DFT results

AgCdCuGeSe2Te2 [P1, triclinic] | r²SCAN0 | calculated lowest direct band-gap energy E_dir: 1.461 eV
AlB2Ga5N8 [P3m1, trigonal] | HSE06 hybrid DFT | calculated lowest direct band-gap energy E_dir: 3.980 eV | harmonic mean of the directional hole effective masses: 0.656 m₀
CsCuF6 [R-3, rhombohedral] | r²SCAN+D3(BJ) | calculated lowest direct band-gap energy E_dir: 1.338 eV
ordered Si0.5Ge0.5 [P-4m2, tetragonal], +0.5% biaxial strain in the (100) plane | HSE06 hybrid DFT | calculated lowest direct band-gap energy E_dir: 1.155 eV | median optical transition energy: 4.578 eV | strain energy E_s: 0.559 meV per atom | avg. in-plane stress (+ = tension): 0.983 GPa
mercuric chloride [R-3m, rhombohedral], on the lattice of CdCl2 | HSE06 hybrid DFT | calculated lowest direct band-gap energy E_dir: 3.450 eV [measured: unstrained HgCl2 (Pnma): band gap 4.4 eV]
C8H9NOSe [P-1], at 1.5 GPa | B1WC | calculated lowest direct band-gap energy E_dir: 4.071 eV
C13H10N4O5 [C2, monoclinic] | HSE06+D3(BJ) | calculated lowest direct band-gap energy E_dir: 2.953 eV
ordered SnS0.8Se1.2 [C2/m, monoclinic] | r²SCAN+D3(BJ) | calculated lowest direct band-gap energy E_dir: 1.175 eV
Ruddlesden-Popper Ba2O4Zr [I4/mmm, tetragonal], +1.5% shear strain between [001] and [100] | HSE06 hybrid DFT | calculated lowest direct band-gap energy E_dir: 4.816 eV | strain energy E_s: 0.570 meV per atom | shear component of the stress tensor: 0.722 GPa
BaGaIrTi [F-43m, cubic] | r²SCAN0 | calculated lowest direct band-gap energy E_dir: 1.668 eV
LiBSe2 [I-42d], -1.5% uniaxial strain along [001], other dimensions held | HSE06 hybrid DFT | calculated lowest direct band-gap energy E_dir: 2.741 eV | harmonic mean of the directional hole effective masses: 0.368 m₀ | median optical transition energy: 7.193 eV | strain energy E_s: 1.006 meV per atom | uniaxial stress (+ tensile, − compressive): -1.124 GPa
Ge2O8TiZr [I-4, tetragonal], +2.4% biaxial strain in the (001) plane | DFT (PBEsol) | calculated lowest direct band-gap energy E_dir: 2.464 eV